Q: What does RPBE give for Ge dangling-bond defect of the Ge_2O≡Ge type near the interface of Al2O3 on Ge(001) (0.3 Å into the Ge from interface 2, the lower (001) face of Ge against Al2O3, total charge 0, reaction: Ge-H → H in one of that atom's back bonds) (remark: one path at one site in one model; not checked against measurements)?
A: The energy barrier from the initial state to the transition state is 0.73 eV.

Q: What does DFT (r2SCAN) give for an ordinary Si–O bond near the interface between the SiO2 film and Si0.5Ge0.5(001) strained to match Si (0.8 Å into the amorphous SiO2 from interface 1, total charge 0, reaction: Si-O + HF → Si-F + H-O) (remark: one path at one site in one model; an end point may not be fully relaxed; not checked against measurements)?
A: The energy barrier from the initial state to the transition state is 1.70 eV, the barrier height for the reverse reaction is 0.39 eV and the reaction energy, ΔE is 1.30 eV.

Task: estimate the HISS result for a near-interface Si dangling bond with three O back-bonds at SiO2/Si(110) (4.3 Å into the amorphous SiO2 from interface 2, total charge 0, reaction: Si-H + H′2 → Si-H′ + HH′) (remark: one path at one site in one model; a doubtful saddle; an unconfirmed saddle; the same calculation in HSE06 missed its lab check).
Answer: energy barrier from the initial state to the transition state 2.63 eV and barrier height for the reverse reaction 2.73 eV

Q: What does HISS give for an O vacancy near the interface of HfO2/SiO2 on Si(110) (0.9 Å into the amorphous HfO2 from interface 2, the first interface of SiO2 with HfO2, total charge +1, reaction: H in the O vacancy → the vacancy + H on a nearby anion) (remark: one path at one site in one model; not checked against measurements)?
A: The energy barrier from the initial state to the transition state is 3.38 eV.

Q: What does RPBE give for a dangling bond on an N atom bonded to two Si and one Ga, near Si3N4/polar-Al0.25Ga0.75N interfaces (1.5 Å into the amorphous Si3N4 from interface 1, the metal face, (0001), of Al0.25Ga0.75N against Si3N4, total charge 0, reaction: N-H → bare N + H on a nearby anion) (remark: one path at one site in one model; not checked against measurements)?
A: The energy barrier from the initial state to the transition state is 0.30 eV, the barrier height for the reverse reaction is 0.18 eV and the reaction energy, ΔE is 0.12 eV.

Q: What does RPBE give for a regular Hf-O bond near the interface of amorphous HfO2 on monolayer WSe2 (2.4 Å into the amorphous HfO2 from interface 1, total charge 0, reaction: Hf-O + HF → Hf-F + H-O) (remark: one path at one site in one model; not checked against measurements)?
A: The energy barrier from the initial state to the transition state is 1.12 eV, the barrier height for the reverse reaction is 1.16 eV and the reaction energy, ΔE is -0.04 eV.

Q: What does RPBE give for Si dangling-bond defect of the Si_2O≡Si type near the interface of Al2O3 on Si(001) (0.6 Å into the Si from interface 2, the lower (001) face of Si against Al2O3, total charge 0, reaction: Si-H + HF → Si-F + H2) (remark: one path at one site in one model; not checked against measurements)?
A: The energy barrier from the initial state to the transition state is 0.46 eV, the barrier height for the reverse reaction is 1.56 eV and the reaction energy, ΔE is -1.10 eV.

Task: estimate the DFT (r2SCAN) result for a regular Al–O bond near the interface of orthorhombic-phase HfO2(100) on amorphous Al2O3 (1.1 Å into the amorphous Al2O3 from interface 1, total charge 0, reaction: Al-O + H2 → Al-H + H-O) (remark: one path at one site in one model; may include a change elsewhere in the stack; not checked against measurements).
Answer: energy barrier from the initial state to the transition state 0.66 eV, barrier height for the reverse reaction 0.43 eV and reaction energy, ΔE 0.23 eV

Q: What does RPBE give for a regular Si-O bond near the interface of crystalline monoclinic HfO2(001) on amorphous SiO2 (0.6 Å into the amorphous SiO2 from interface 1, total charge 0, reaction: Si-O + NH3 → Si-NH2 + H-O) (remark: one path at one site in one model; the bonds that change differ from those named; more than one step, with one saddle converged; not checked against measurements)?
A: The energy barrier from the initial state to the transition state is 1.70 eV and the barrier height for the reverse reaction is 1.41 eV.

Task: estimate the r²SCAN+rVV10 result for a Si dangling bond (backed by three C) near the interface of SiO2 on the polar faces of 4H-SiC (model 3) (0.6 Å into the 4H-SiC from interface 1, the Si face, (0001), of 4H-SiC against SiO2, total charge 0, reaction: Si• + HF → Si-F + H) (remark: one path at one site in one model; the released atom ends up bonded, not free; not checked against measurements).
Answer: energy barrier from the initial state to the transition state 1.02 eV, barrier height for the reverse reaction 3.71 eV and reaction energy, ΔE -2.68 eV

Task: estimate the HISS result for Si dangling bond back-bonded to one Ge, one O and one Si near the interface of HfO2/SiO2 on Si0.5Ge0.5(001) pseudomorphically strained to Si (0.4 Å into the Si0.5Ge0.5 from interface 4, the lower (001) face of Si0.5Ge0.5 against SiO2, total charge 0, reaction: Si-H + H2O → Si-OH + H2) (remark: one path at one site in one model; the molecule starts bonded to another atom; not checked against measurements).
Answer: energy barrier from the initial state to the transition state 2.59 eV

Q: What does HISS give for a near-interface O dangling bond (one Si back-bond) for SiO2 on Si0.75Ge0.25(110) biaxially strained to the Si lattice constant (5.7 Å into the amorphous SiO2 from interface 1, total charge 0, reaction: O-H + H′2 → O-H′ + HH′) (remark: one path at one site in one model; the same calculation in HSE06 missed its lab check)?
A: The energy barrier from the initial state to the transition state is 3.00 eV, the barrier height for the reverse reaction is 3.00 eV and the reaction energy, ΔE is 0.00 eV.

Q: What does HISS give for an O vacancy in the near-interface region of amorphous SiO2 on a single MoS2 layer (4.5 Å into the amorphous SiO2 from interface 1, total charge +1, reaction: Si-H-Si → Si-Si + H on a nearby anion) (remark: one path at one site in one model; not checked against measurements)?
A: The energy barrier from the initial state to the transition state is 2.26 eV.

Task: estimate the DFT (r2SCAN) result for a regular Si-O bond near the interface of Si4O5N2 on Si(001) (1.4 Å into the amorphous Si4O5N2 from interface 1, total charge 0, reaction: among the atoms of Si-O + H2, a step that breaks H-H and forms Si-H and O-H) (remark: one path at one site in one model; a more direct path may be much lower; not checked against measurements).
Answer: energy barrier from the initial state to the transition state 2.78 eV

Task: estimate the hybrid DFT (HSE06) result for near-interface oxygen vacancy in a-SiO2/a-InGaZnO4, structural model 2 (0.5 Å into the amorphous InGaZnO4 from interface 2, total charge 0, reaction: the O vacancy + H2 → 2 H on its cations) (remark: one path at one site in one model; not checked against measurements).
Answer: energy barrier from the initial state to the transition state 1.22 eV, barrier height for the reverse reaction 2.15 eV and reaction energy, ΔE -0.93 eV

Q: What does r²SCAN+rVV10 give for a regular Si-O bond near the interface of HfO2 on Si(001) (0.4 Å into the Si from interface 1, the upper (001) face of Si against HfO2, total charge 0, reaction: Si-O + H2 → Si-H + H-O) (remark: one path at one site in one model; not checked against measurements)?
A: The energy barrier from the initial state to the transition state is 2.13 eV, the barrier height for the reverse reaction is 0.10 eV and the reaction energy, ΔE is 2.02 eV.

Q: What does DFT (r2SCAN) give for an N dangling bond (backed by three Si) near the interface of Si3N4 on Si(111) (5.2 Å into the amorphous Si3N4 from interface 1, total charge 0, reaction: N-H → bare N + H on a nearby anion) (remark: one path at one site in one model; not checked against measurements)?
A: The energy barrier from the initial state to the transition state is 0.76 eV, the barrier height for the reverse reaction is 0.49 eV and the reaction energy, ΔE is 0.27 eV.

Q: What does DFT (r2SCAN) give for a Ge dangling bond back-bonded to three Ge atoms near the SiO2/Ge(001) interface (1.1 Å into the Ge from interface 2, total charge 0, reaction: Ge• + HF → Ge-F + H) (remark: one path at one site in one model; a route with other bond changes is lower; not checked against measurements)?
A: The energy barrier from the initial state to the transition state is 2.18 eV and the barrier height for the reverse reaction is 0.35 eV.

Q: What does DFT (r2SCAN) give for a Ge dangling bond (backed by three Ge) near the interface of GeO2 on Ge(001) (0.9 Å into the Ge from interface 1, total charge 0, reaction: Ge-H → bare Ge + H on a nearby anion) (remark: one path at one site in one model; not checked against measurements)?
A: The energy barrier from the initial state to the transition state is 0.61 eV, the barrier height for the reverse reaction is 0.18 eV and the reaction energy, ΔE is 0.42 eV.

Task: estimate the hybrid DFT (HSE06) result for a regular Si-O bond in the near-interface region of SiO2 on the polar surfaces of GaN (1.3 Å into the amorphous SiO2 from interface 1, the Ga face, (0001), of GaN against SiO2, total charge 0, reaction: among the atoms of Si-O + HCl, a step that breaks O-H and forms O-H) (remark: one path at one site in one model; a more direct path may be much lower; not checked against measurements).
Answer: energy barrier from the initial state to the transition state 1.10 eV and barrier height for the reverse reaction 1.31 eV

Q: What does hybrid DFT (HSE06) give for O vacancy in the vicinity of the a-HfO2/a-La2O3 interface (0.5 Å into the amorphous La2O3 from interface 1, total charge +2, reaction: among the atoms of H in the O vacancy + H on a nearby anion, a step that breaks La-O, La-O, La-O, La-O, La-H, Hf-O, Hf-H and O-H and forms La-H, La-O, La-O, La-O, La-H, La-H, O-H, Hf-O and Hf-H) (remark: one path at one site in one model; a more direct path may be much lower; may include a change elsewhere in the stack; the reactants have a lower arrangement; not checked against measurements)?
A: The energy barrier from the initial state to the transition state is 1.02 eV.

Q: What does HISS give for O-vacancy defect near the interface between Al2O3 and Al0.25Ga0.75N(0001) (1.7 Å into the amorphous Al2O3 from interface 2, the N face, (000-1), of Al0.25Ga0.75N against Al2O3, total charge +1, reaction: H in the O vacancy → the vacancy + H on a nearby anion) (remark: one path at one site in one model; a higher saddle may be missing; not checked against measurements)?
A: The energy barrier from the initial state to the transition state is 3.26 eV.

Task: estimate the HISS result for O vacancy in the vicinity of the a-SiO2/a-La2O3 interface (1.2 Å into the amorphous SiO2 from interface 1, total charge 0, reaction: Si-Si + H2 → Si-H + H-Si) (remark: one path at one site in one model; may include a change elsewhere in the stack; not checked against measurements).
Answer: energy barrier from the initial state to the transition state 2.31 eV, barrier height for the reverse reaction 2.96 eV and reaction energy, ΔE -0.65 eV

Q: What does hybrid DFT (HSE06) give for a single oxygen vacancy near the interface between (100)-oriented orthorhombic Hf0.5Zr0.5O2 and the amorphous Al2O3 beneath it (5.9 Å into the orthorhombic Hf0.5Zr0.5O2 from interface 1, total charge 0, reaction: among the atoms of the O vacancy + H2, a step that breaks Zr-H and Hf-H and forms Hf-H) (remark: one path at one site in one model; a more direct path may be much lower; the start was held apart, and is no minimum; a doubtful saddle; no saddle lies above both ends; not checked against measurements)?
A: The energy barrier from the initial state to the transition state is 0.00 eV.